First-principles data

| formula | space group | functional | lowest optical phonon at the zone centre (negative if imaginary) [cm⁻¹] |
|---|---|---|---|
| WGe2 (tungsten digermanide) | P6222, hexagonal | CHGNet 0.3.0 (machine-learned potential) | -34.93 |
| In4N3As | Pmm2, orthorhombic | r²SCAN | 63.13 |